We ran PBE-D4 on Mg-MOF-74 with Ni substituted at 1 of the six metal sites and H on the linker rings and found that its binding of PH3 is 96.8 kJ/mol, its density is 0.947 g/cm³, its largest sphere that fits is 11.4 Å and its largest sphere that passes is 11 Å.